First-principles data

AgHg2BSe4 (I-42m), elements: metals by r2SCAN+rVV10 -> lowest antisite pair formation energy 0.22 eV
chalcopyrite InAlAs2 (I-42d), elements: metals by r²SCAN -> lowest antisite pair formation energy 0.16 eV
Ni21Ga2B6 (Fm-3m) by r²SCAN -> lowest antisite pair formation energy 0.92 eV
ZnBeSi₂N₄ (No. 7), elements: metals by r²SCAN -> lowest antisite pair formation energy 0.30 eV
ZrCu₆Si₂ (No. 123) by r²SCAN -> lowest antisite pair formation energy 0.31 eV
LuSc₃Mn₄Si₄ (No. 6) by r²SCAN -> lowest antisite pair formation energy 0.00 eV
Mg2HgZnSe4 (I-42m) by r²SCAN -> lowest antisite pair formation energy 0.02 eV
Ni₅HfO₄(BO₃)₂ (No. 62) by r2SCAN+U -> lowest antisite pair formation energy 0.69 eV
ordered FeGa₀.₂Al₀.₈ (No. 47), elements: metals by r²SCAN -> lowest antisite pair formation energy -0.01 eV
KMgAs (No. 129) by r²SCAN -> lowest antisite pair formation energy 3.53 eV
CuAl2-type FeSn₂ by r²SCAN -> lowest antisite pair formation energy 2.95 eV
Ag₂BeSiS₄ (No. 82) by r2SCAN+rVV10 -> lowest antisite pair formation energy 1.31 eV
Th₇Co₃ (No. 186) by r²SCAN (remark: another defect is cheaper) -> lowest antisite pair formation energy 3.33 eV
Fe₇Al₁₂ (No. 2) by r²SCAN -> lowest antisite pair formation energy 0.31 eV
Nb₄Ru (No. 166), elements: metals by r²SCAN -> lowest antisite pair formation energy 0.08 eV
Mn₃Co₈Si₅ (No. 221) by r²SCAN -> lowest antisite pair formation energy -0.03 eV